tetragonal Mg2ZnY2Mn (I4mm, no. 107) was studied in PBEsol (remark: doubtful: the cell and its end members may not have kept one structure), where its energy of mixing ΔE_mix (reference states: Mg3Y2Mn and Zn3Y2Mn, both in space group P4/mmm) equals 18.59 meV/atom.